Calculated properties

| crystal | symmetry | method | remark | result | lab value |
|---|---|---|---|---|---|
| ordered Ta₂Se₀.₅S₀.₅ | P4mm | r²SCAN+D4 | - | K0 83 GPa | - |
| CuAl₃As₂Se₂ | P-4m2 | r²SCAN+rVV10 | - | average volume per atom 22.0 Å³ per atom | - |
| FeCrTeO₆ | P4₂nm | DFT-HSE06 | - | calculated smallest direct gap 2.82 eV; calculated band-gap energy (incl. SOC) 2.82 eV | - |
| Sr₃ZnAl₄ | P6₃mc | DFT-r2SCAN | - | average volume per atom 26.1 Å³ per atom | - |
| SrAu2O4 | I41/a | DFT-HSE06 | - | net magnetization 0.00 μ_B/atom | - |
| BaCaSn | Pnma | DFT-r2SCAN | - | net magnetization 0.00 μ_B/atom | - |
| stannite copper zinc germanium selenide | - | Boltzmann equation in r²SCAN | without scattering by electrons | κph anisotropy ratio (max/min, 300 K, r2SCAN-BTE) 1.15; κ_lat along the lowest-conductivity axis (T = 300 K, BTE, r²SCAN) 6.29 W/mK; avg. lattice thermal conductivity (LTC) at 300 K with the r2SCAN meta-GGA 6.92 W/mK | Cu2ZnGeSe4 (phase not stated): thermal conductivity = 3.21 W/(m K) (300 K) |
| Zn₂Ge₃O₈ | P4₃32 | r²SCANh | - | calculated bandgap 4.39 eV | - |
| Sb8Te3 | R-3m | r²SCAN+D4 | - | average interband ε2 from 800 to 2500 nm 46.0 | - |
| SrNiIn4 | Cmcm | DFT-PBEsol | - | shear modulus G 32 GPa; elastic modulus (E) 81 GPa | - |
| SrGe₆N₈ | Imm2 | DFT-r2SCAN | - | ΔEf -0.33 eV per atom | - |
| MgSnP₂ | I-42d | HSEsol, of the electrons alone, at long wavelengths | - | Δn 0.088; refr. index 2.803 | - |
| Ni15Ti4O24 | P-3m1 | Boltzmann equation in r²SCAN+U | without scattering by spins | κL,max/κL,min at 300 K from the r²SCAN+U phonon BTE 1.08; r2SCAN+U BTE phonon thermal conductivity κph in the direction of poorest heat conduction at 300 K 14.69 W/mK; average κ_lat (r2SCAN+U, 300 K) 15.43 W/mK | - |
| V₆O₁₃ (hexavanadium tridecaoxide) | C2/m | DFT-r2SCAN | - | density ρ 3.95 g/cc; energy above the convex hull of competing phases -11 meV/atom; cohesive energy of the solid 6.01 eV per atom; D(EF) 0.23 per eV per atom | density = 3.92 g/cm³ |
| ordered ZnTe₀.₈Se₀.₂ | P3m1 | G0W0 from r²SCAN (with r²SCAN's spin-orbit coupling added) | - | calculated lowest direct energy gap at the G0W0 level including spin–orbit interaction 1.47 eV; calculated difference between the direct and fundamental band gaps (G0W0+SOC) 0.00 eV | - |
| Ti₄GeN₃(20-23) | P6₃/mmc | DFT-r2SCAN | - | surface energy σ 1.89 J/m^2 | - |